DFT results

compound, space group, theory, ΔHf [eV atom⁻¹]
Li8O3S, P-42m, MACE-MPA-0 (machine-learned potential), -1.5